Computed values

Q: What does GGA-PBEsol give for a neutral Ag-on-Co antisite in CoAgCu3 [I4mm] (25-atom cell, from the pure elements)?
A: The formation energy is 0.07 eV.